* SnZnO<sub>2</sub> [P2<sub>1</sub>/m, No. 11]: r²SCAN+D3(BJ) unit-cell parameter a 4.786 angstrom, b 3.401 angstrom, cell length c 7.352 angstrom, density 6.097 g/cm³, mean distance to the closest neighbouring atom 2.033 angstrom, angle between the a and c axes of the conventional cell 100.5 °
* InGa<sub>5</sub>Te<sub>3</sub>Se<sub>3</sub> [Cm, No. 8], (001) in-plane biaxial strain of +0.5%: r²SCAN+D3(BJ) unit-cell parameter a 17.23 angstrom, b 3.989 angstrom, cell length c 10.42 angstrom, density 5.192 g/cm³, mean distance to the closest neighbouring atom 2.513 angstrom, minimum first-shell distance around Te 2.633 angstrom
* B<sub>2</sub>Al<sub>2</sub>NP<sub>3</sub> [P3m1, No. 156], +1% strain applied along the [11-20] axis: r²SCAN unit-cell parameter a 3.318 angstrom, cell length c 11.32 angstrom, density 2.793 g/cm³, mean distance to the closest neighbouring atom 1.948 angstrom, minimum first-shell distance around B 1.588 angstrom, maximum distance from B to its first-shell neighbors 2.029 angstrom
* SrMg<sub>2</sub>As<sub>2</sub>O<sub>8</sub> [R-3, No. 148]: HSE unit-cell parameter a 4.984 angstrom, cell length c 22.49 angstrom, density 4.263 g/cm³, mean distance to the closest neighbouring atom 1.837 angstrom
* SrB<sub>2</sub>PbO<sub>6</sub> [R-3, No. 148]: r²SCAN unit-cell parameter a 5.043 angstrom, cell length c 17.29 angstrom, density 5.397 g/cm³, mean distance to the closest neighbouring atom 1.573 angstrom
* Mg<sub>2</sub>InN [R-3m, No. 166]: r²SCAN unit-cell parameter a 3.213 angstrom, cell length c 22.76 angstrom, density 4.345 g/cm³, mean distance to the closest neighbouring atom 2.392 angstrom
* CoIrGe2 [P21], +0.8% uniaxial strain along [001]: r²SCAN unit-cell parameter a 4.769 angstrom, b 4.770 angstrom, cell length c 4.857 angstrom, density 11.92 g/cm³, mean distance to the closest neighbouring atom 2.348 angstrom, minimum first-shell distance around Co 2.311 angstrom
* SrPd<sub>2</sub>In [Pmma, No. 51], (001) in-plane biaxial strain of -2%: r²SCAN unit-cell parameter a 5.546 angstrom, b 4.379 angstrom, cell length c 7.336 angstrom, density 7.741 g/cm³, mean distance to the closest neighbouring atom 2.778 angstrom, minimum first-shell distance around Pd 2.678 angstrom
* C<sub>2</sub>H<sub>8</sub>IN [C2/m, No. 12]: r²SCAN+D3(BJ) unit-cell parameter a 10.70 angstrom, b 9.781 angstrom, cell length c 5.427 angstrom, density 2.141 g/cm³, mean distance to the closest neighbouring atom 1.191 angstrom, angle between the a and c axes of the conventional cell 109.1 °
* HfTi<sub>2</sub>Ga<sub>4</sub> [Immm, No. 71], at 4 GPa: r²SCAN unit-cell parameter a 3.137 angstrom, b 4.067 angstrom, cell length c 17.45 angstrom, density 8.252 g/cm³, mean distance to the closest neighbouring atom 2.560 angstrom, minimum first-shell distance around Hf 2.845 angstrom
* TaAg<sub>8</sub> [I4/mmm, No. 139], (001) in-plane biaxial strain of -1.6%: GGA-PBEsol unit-cell parameter a 8.684 angstrom, cell length c 3.977 angstrom, density 11.56 g/cm³, mean distance to the closest neighbouring atom 2.841 angstrom, minimum first-shell distance around Ag 2.835 angstrom, maximum distance from Ag to its first-shell neighbors 2.922 angstrom
* MnAu<sub>5</sub>Al [P4/mmm, No. 123]: GGA-PBEsol unit-cell parameter a 4.209 angstrom, cell length c 6.784 angstrom, density 14.74 g/cm³, mean distance to the closest neighbouring atom 2.652 angstrom